First-principles data

[DFT-r2SCAN] interstitial F at the C54-TiSi2(001)/N-terminated TiN(111) coincidence interface, one solute atom in 1.38 nm², cells matched 7:19 at the surfaces, in-plane twist 4.2°, TiN strains -3.1% and -3.6%, abc setting ordered shortest to longest (remark: not checked against measurements; an idealized interface, with no sites tried inside the TiN; on the faces it's nearly two separate defects; the fracture surfaces are metastable; may depend strongly on the coverage; the host has moments that may be an artifact; the conductor would break within itself first): surface segregation energy of an interstitial solute from bulk TiSi2 onto the TiN fracture surface (< 0 when bound) = -3.76 eV